LAK on r2SCAN geometries predicts that an In atom (neighbours O at 2.00, 2.18, 2.21 and 2.22 Å; nearest metal In at 3.03 Å; 2.19 Å from the defect) with the most spin in its sphere at an O vacancy (charge +1; the missing O was bonded to 2 In and 2 Zn; nearest metals In at 2.2 Å, Zn at 2.4 Å, In at 2.5 Å, Zn at 2.6 Å and Ga at 3.7 Å) in InGaZnO₄ in a low-density amorphous state at 5.24 g/cm³ (remark: a learned potential made the glass; this form is never the stable one in HSE06) has a s-like net spin within the atom's PAW radius of 0.079 electrons, an on-site p spin magnetisation within the PAW radius of 0.056 electrons and a d component of the site-projected spin magnetisation (PAW sphere) of 0.002 electrons. HSE06 on r2SCAN geometries gives a Zn atom (neighbours O at 1.88, 1.90 and 2.08 Å; H at 1.76 Å; nearest metal Zn at 2.69 Å; 1.76 Å from the defect) at an O vacancy holding two H (charge +1; as two H on metals; the missing O was bonded to 4 Zn; nearest metals Zn at 1.8 Å, Zn at 2.1 Å, Zn at 2.5 Å, Zn at 2.8 Å and Ga at 3.4 Å) in amorphous In-Ga-Zn-O (In:Ga:Zn = 1:3:6) (remark: a learned potential made the glass; the structure isn't a minimum in HSE06; this form is never the stable one in HSE06) a s-like net spin within the atom's PAW radius of -0.007 electrons, an on-site p spin magnetisation within the PAW radius of 0.007 electrons and a d component of the site-projected spin magnetisation (PAW sphere) of 0.031 electrons. LAK on r2SCAN geometries gives a Ga atom (neighbours O at 1.85, 1.87, 1.91 and 1.94 Å; nearest metal Ga at 2.66 Å; 2.3 Å from the defect) at an O vacancy holding one H (charge 0; as H on metal; the missing O was bonded to 2 Ga and 2 Zn; nearest metals Zn at 1.8 Å, Ga at 1.9 Å, Zn at 2.2 Å, Ga at 2.3 Å and Ga at 3.2 Å) in amorphous Ga-Zn oxide (Ga:Zn = 5:1) (remark: a learned potential made the glass; this form is never the stable one in HSE06) a s-like net spin within the atom's PAW radius of 0.022 electrons, an on-site p spin magnetisation within the PAW radius of 0.055 electrons and a d component of the site-projected spin magnetisation (PAW sphere) of 0.023 electrons. HSE06 on r2SCAN geometries gives a Zn atom (neighbours O at 1.89, 2.04 and 2.09 Å; nearest metal Zn at 2.56 Å; 2.07 Å from the defect) at an O vacancy (charge +1; the missing O was bonded to 1 In, 1 Ga and 2 Zn; nearest metals Zn at 1.8 Å, Zn at 2.1 Å, In at 2.1 Å, Ga at 2.4 Å and Zn at 3.5 Å) in amorphous In-Ga-Zn oxide (In:Ga:Zn = 1:1:2) (remark: a learned potential made the glass; it may ionize in a larger cell; this form is never the stable one in HSE06) a s-like net spin within the atom's PAW radius of 0.049 electrons, an on-site p spin magnetisation within the PAW radius of 0.050 electrons and a d component of the site-projected spin magnetisation (PAW sphere) of 0.012 electrons. LAK on r2SCAN geometries gives a Ga atom (neighbours O at 1.91, 1.91, 1.95, 2.00 and 2.08 Å; nearest metal Zn at 2.89 Å; 4.31 Å from the defect) at an O vacancy (charge +1; the missing O was bonded to 2 Ga and 1 Zn; nearest metals Ga at 1.7 Å, Ga at 1.8 Å, Zn at 2.2 Å, Zn at 3.0 Å and Ga at 3.0 Å) in amorphous Ga-Zn oxide (Ga:Zn = 2:1) (remark: a learned potential made the glass; this form is never the stable one in HSE06) a s-like net spin within the atom's PAW radius of 0.005 electrons, an on-site p spin magnetisation within the PAW radius of 0.005 electrons and a d component of the site-projected spin magnetisation (PAW sphere) of 0.001 electrons. DFT-r2SCAN gives an In atom (neighbours O at 2.06, 2.09, 2.10, 2.13, 2.30 and 2.62 Å; nearest metal Ga at 2.95 Å; 4.78 Å from the defect) at an O vacancy (charge +1; the missing O was bonded to 1 In, 2 Ga and 1 Zn; nearest metals Ga at 1.8 Å, In at 1.9 Å, Ga at 2.1 Å, Zn at 2.5 Å and Zn at 3.5 Å) in amorphous In-Ga-Zn-O (In:Ga:Zn = 1:2:1) (remark: a learned potential made the glass; this form is never the stable one in HSE06) a s-like net spin within the atom's PAW radius of 0.001 electrons, an on-site p spin magnetisation within the PAW radius of 0.001 electrons and a d component of the site-projected spin magnetisation (PAW sphere) of 0.000 electrons. LAK on r2SCAN geometries gives a Ga atom (neighbours O at 1.81, 1.82 and 1.90 Å; nearest metal Zn at 2.72 Å; 1.73 Å from the defect) with the most spin in its sphere at an O vacancy holding one H (charge 0; as H on metal; the missing O was bonded to 2 Ga and 2 Zn; nearest metals Ga at 1.6 Å, Ga at 1.7 Å, Zn at 2.1 Å, Zn at 2.4 Å and Zn at 2.9 Å) in amorphous Ga-Zn oxide (Ga:Zn = 1:1) (remark: a learned potential made the glass; this form is never the stable one in HSE06) a s-like net spin within the atom's PAW radius of 0.041 electrons, an on-site p spin magnetisation within the PAW radius of 0.053 electrons and a d component of the site-projected spin magnetisation (PAW sphere) of 0.012 electrons.